Computed values

Task: estimate the r2SCAN+rVV10 result for LaYAl2O6 (#44) (remark: doubtful).
Answer: hole effective mass m_h* harmonically averaged over directions 1.060 m_e

Q: What does PBEsol give for Mg10N4SeS3 (P1)?
A: The hole effective mass m_h* harmonically averaged over directions is 0.409 m_e, the G_H is 43.44 GPa, the VRH Young's modulus is 111.6 GPa, the Poisson's ratio (Voigt–Reuss–Hill average) is 0.285 and the polycrystalline longitudinal sound velocity is 7.054 km/s.

Task: estimate the AM05 result for C4Cl2F6Te (#15) (remark: doubtful).
Answer: hole effective mass m_h* harmonically averaged over directions 4.015 m_e

Task: estimate the TASK result for K2TeI6 (#148).
Answer: hole effective mass m_h* harmonically averaged over directions 1.834 m_e

Q: What does PBEsol give for tetragonal rutile SnO2 (under biaxial strain of +3% in the (100) plane)?
A: The hole effective mass m_h* harmonically averaged over directions is 2.772 m_e, the elastic strain energy is 17.07 meV/atom and the ⟨σ_∥⟩ (tension positive) is 7.390 GPa.

Q: What does r2SCAN+rVV10 give for H5NCl2 (#44) (applied [010]–[001] shear of +1.8%) (remark: doubtful)?
A: The hole effective mass m_h* harmonically averaged over directions is 3.944 m_e.

Task: estimate the r²SCAN result for Mg2Cd5STe6 (#8) (ε_[010] = +2%, uniaxial).
Answer: hole effective mass m_h* harmonically averaged over directions 0.487 m_e, elastic strain energy 1.528 meV/atom and axial stress under uniaxial loading (tensile positive) 0.779 GPa

Q: What does r²SCAN give for Cd2MgS2Se (#44)?
A: The hole effective mass m_h* harmonically averaged over directions is 0.497 m_e.

Task: estimate the EV93 result for Si2H2Cl4 (#14) (remark: doubtful).
Answer: hole effective mass m_h* harmonically averaged over directions 6.471 m_e

Task: estimate the PBEsol result for ordered Hf0.5Ti0.5O2 (#113) (under biaxial strain of +1% in the (001) plane).
Answer: hole effective mass m_h* harmonically averaged over directions 2.724 m_e, elastic strain energy 2.329 meV/atom and ⟨σ_∥⟩ (tension positive) 3.577 GPa

Q: What does r²SCAN give for ordered Mg0.125Cd0.5Zn0.375S (#156) (ε_[0001] = +1.6%, uniaxial)?
A: The hole effective mass m_h* harmonically averaged over directions is 0.560 m_e, the elastic strain energy is 1.588 meV/atom and the axial stress under uniaxial loading (tensile positive) is 1.473 GPa.

Q: What does LDA give for MgNi2Cl6 (C2/m)?
A: The hole effective mass m_h* harmonically averaged over directions is 2.417 m_e and the maximum spin magnetic moment on a single atom is 1.395 Bohr magnetons.

Task: estimate the LDA result for BeZnTe2 (#6) (Pm configuration, 58% heteroatomic pairs).
Answer: hole effective mass m_h* harmonically averaged over directions 0.336 m_e

Task: estimate the r2SCAN+rVV10 result for Sn2BiNbO6 (R3) (+3% uniaxial strain along [11-20]).
Answer: hole effective mass m_h* harmonically averaged over directions 0.617 m_e, elastic strain energy 5.302 meV/atom and axial stress under uniaxial loading (tensile positive) 3.377 GPa

Q: What does LDA give for Kr (#194)?
A: The hole effective mass m_h* harmonically averaged over directions is 1.493 m_e.

Task: estimate the PBEsol result for KGaBr6 (#1) (ε_[001] = -1%, uniaxial) (remark: doubtful).
Answer: hole effective mass m_h* harmonically averaged over directions 2.706 m_e